{"formula": "orthorhombic Li2GeI4", "sg": "Imma, No. 74", "xc": "DFT-HSE06", "calculated band gap [eV]": 2.86}
{"formula": "orthorhombic Rb3OCl", "sg": "Cmcm, No. 63", "xc": "DFT-HSE06", "calculated least direct gap [eV]": 2.17}
{"formula": "orthorhombic HfCa2O4", "sg": "Pbam, No. 55", "xc": "an optimally tuned hybrid (PBE-based, with a spin-orbit correction)", "calculated excess of the least direct gap over the band gap, by the optimally tuned hybrid [eV]": 0.00}
{"formula": "triclinic NOBrF6", "sg": "P1, No. 1", "xc": "r²SCAN+D4", "magnetic moment [μB per atom]": 0.00}